Simulation summary

the gas-phase dissociative ionization e⁻ + ZrCpF2 → ZrCpF + F⁺ + 2 e⁻ was studied in ωB97M-V//ωB97X-D3(BJ) (remark: not checked against measurements), where its 0 K thermochemical threshold energy equals 24.18 eV.

Within r²SCAN-D4//ωB97X-D3(BJ), gaseous OsO2⁺ (doublet, cation of: osmium dioxide) is found to have a quartet–doublet electronic energy gap (E_Q − E_D) of 0.16 eV.

The reaction [C2H5O]* + Mo(NtBu)2(NMe2)2 → NMe2* + [C2H5O]Mo(NtBu)2(NMe2) (Mo(NtBu)2(NMe2)2 = bis(tert-butylimido)bis(dimethylamido)molybdenum) at a full inhibitor layer of ethanol (bound by EtOH → C2H5O* + ½ H2; 6.7 per nm²) on bare W(110) surface (in-plane cell area 1.48 nm², pressure of the gas 10 Pa) was studied in transition-state theory on r²SCAN+rVV10 (remark: not checked against measurements; a higher saddle may lie on the way; an inhibitor lifts off the surface, over an unknown barrier; from a constrained structure, not a true saddle; the separated products may be too high; with estimated vibrations), where its log10 of the net turnover frequency in s⁻¹ at 150 °C, neglecting competing reactions equals -29.5, its log10 of the net turnover frequency in s⁻¹ at 250 °C, neglecting competing reactions equals -25.1 and its log10 of the net turnover frequency in s⁻¹ at 350 °C, neglecting competing reactions equals -22.1.

polar o-ZrO2 co-doped on the cation sublattice with In (12.5%) and Ta (12.5%) (mechanically free, single Zr24In4Ta4O64 SQS, monodomain, long axis as 1, polarization as 3, sign of P taken from the fluorite reference) was studied in r²SCAN+rVV10 (remark: not checked against measurements), where its elastic constant C11 equals 324 GPa, its elastic constant C22 equals 373 GPa, its elastic constant C33 equals 359 GPa, its elastic constant C23 equals 123 GPa, its elastic constant C13 equals 90 GPa and its elastic constant C12 equals 128 GPa.

Within transition-state theory on optB88-vdW//r²SCAN+rVV10, tetrakis(dimethylamido)hafnium adsorbed on a full inhibitor layer of acetylacetone (enol) (bound by Hacac → C5H7O2* + ½ H2; 3.3 per nm²) on bare Mo(110) surface (surface cell area 1.54 nm²) (remark: not checked against measurements; with estimated vibrations) is found to have an Arrhenius E_a for molecular desorption at 250 °C of 0.82 eV, a common logarithm of k_des in s⁻¹ for the molecularly adsorbed species leaving intact at 150 °C of 9.3, a common logarithm of k_des in s⁻¹ for the molecularly adsorbed species leaving intact at 250 °C of 11.2 and a common logarithm of k_des in s⁻¹ for the molecularly adsorbed species leaving intact at 350 °C of 12.4.

The reaction HfCl4 → HfCl3* + Cl* at a full inhibitor layer of (dimethylamino)trimethylsilane (bound by SiMe3(NMe2) + H* → SiC3H9* + C2H7N; 2.8 per nm²), less one molecule per cell, on Cu2O(100) with 5.6 bridging OH per nm² (a model of copper's native oxide) (1.43 nm² cell, gas at 10 Pa) was studied in transition-state theory on rev-vdW-DF2//r²SCAN+rVV10 (remark: not checked against measurements; from a constrained structure, not a true saddle; with estimated vibrations), where its Arrhenius activation energy for reaction from the adsorbed state (250 °C) equals 0.52 eV, its log10 of the surface reaction rate constant relative to the adsorbed state, k in s⁻¹, T = 250 °C equals 9.0, its log10 of the rate constant of the reverse reaction in s⁻¹ at 250 °C equals 6.8 and its log10 of the site-normalized forward reaction rate in s⁻¹ at 250 °C, treating the reaction as irreversible equals 4.1.

Within r2SCAN, a Zn atom (bonded to 4 O; 3.87 Å from the defect) at an O vacancy holding one H (charge +1; as H on metal; the missing O was bonded to 1 Ga and 2 Zn; nearest metals Ga at 1.7 Å, Zn at 1.9 Å, Zn at 2.9 Å, Ga at 3.4 Å and Zn at 3.4 Å) in amorphous indium gallium zinc oxide with an atomic ratio of In:Ga:Zn = 1:1:4 (remark: such values missed their lab check; a learned potential made the glass) is found to have a zinc-67 quadrupolar coupling C_Q of -20.0 MHz and a η (EFG) of 0.74.

Within HSE06 at r²SCAN's lattice, the (V_{O} + B_{Si}) complex in alpha-quartz SiO2 (defect charge 0, C1 point symmetry) is found to have an average B–O bond length over 3 bonds to the defect B of 1.363 Å.

Within r2SCAN, the Ti_{i} defect in beta-Ga2O3 (#12) is found to have a QTAIM charge of the Ti atom with the defect in the +4 charge state of 2.34 e, a QTAIM charge of the Ti atom with the defect in the +3 charge state of 2.00 e and a QTAIM charge of the Ti atom with the defect in the +2 charge state of 1.94 e.

Within transition-state theory on HSE06-D3(BJ)//r²SCAN+rVV10, the reaction In(CH3)3(g) + H* → In(CH3)2* + CH4(g) (exchange with a surface group; the molecule's C atom bonds to the surface group's H atom, and the rest of the molecule stays on the surface) at a surface N adatom on H-passivated InN(0001) (2×2) surface with N adatoms (1.30 nm² supercell) (remark: not checked against measurements) is found to have a decadic logarithm of the rate per available site in 1/s, from the gas phase over the barrier, at 1 Torr and 400 °C of -1.9, a decadic logarithm of the rate per available site in 1/s, from the gas phase over the barrier, at 1 Torr and 550 °C of -1.4, a decadic logarithm of the rate per available site in 1/s, from the gas phase over the barrier, at 1 Torr and 700 °C of -1.0, a log10 k (s⁻¹) for barrier crossing from the adsorbed state, 400 °C of 4.2, a log10 k (s⁻¹) for barrier crossing from the adsorbed state, 550 °C of 5.7 and a log10 k (s⁻¹) for barrier crossing from the adsorbed state, 700 °C of 6.8.

the isolated neutral Ne–Mn diatomic system (energy: CM frame, scattering: classical, potential: repulsive part, state: lowest found) was studied in scalar-relativistic ωB97M-V (remark: not checked against measurements), where its σ_MT(E = 100 eV) equals 2.59 Å², its σ_MT(E = 300 eV) equals 1.38 Å², its σ_MT(E = 1000 eV) equals 0.657 Å² and its σ_MT(E = 3000 eV) equals 0.296 Å².

Within r²SCAN+rVV10, an unsupported (010) nanosheet comprising 6 cationic layers of antipolar Pbca-Hf0.5Zr0.5O2 (layered order with alternate Hf and Zr planes, 10.0 × 5.2 × 5.1 Å reference cell for indices, -3% biaxial lattice strain, no surface passivation) (remark: not checked against measurements) is found to have an average cation Bader charge in cation layer 1 from the surface (averaged over both surfaces) of 2.58 e, an average cation Bader charge in cation layer 2 from the surface (averaged over both surfaces) of 2.65 e and an average cation Bader charge in cation layer 3 from the surface (averaged over both surfaces) of 2.66 e.